DFT results

crystal, space group, case, functional, remark, result
Al1 As1 H1 Na1, "P63mc, No. 186", 3 GPa, PBE0, without LO-TO splitting, ω_max(Γ) 1724 cm⁻¹
ThOHBr, R-3m, on the lattice of ThOHCl, SevenNet-0+D3(BJ) (machine-learned potential), -, lowest zone-center optical phonon frequency (negative if imaginary) 55.60 cm⁻¹
Pt1 S1 Sn1 Te3, "P3m1, No. 156", -, rev-vdW-DF2, -, V/N 27 Å³/atom
Se2 Sn1, "R-3m, No. 166", 3 GPa, rVV10, -, lowest zone-center optical phonon frequency (negative if imaginary) 99.23 cm⁻¹
K1 Li1 O6 Ta2, "Fm-3m, No. 225", -, SevenNet-l3i5 (machine-learned potential), -, E_form -2.6 eV/atom
MgCd2HgSe4, I-42m, -, LDA, -, E_form -0.6 eV/atom
SrCaCuAl, Cm, -, HSE06, -, calculated band gap 0.0 eV
AlGaV2O8, Cm, -, HSE06, -, mean interatomic distance between aluminum and its 6 nearest neighbouring atoms 1.905 angstrom; mean interatomic distance between gallium and its 6 nearest neighbouring atoms 1.959 angstrom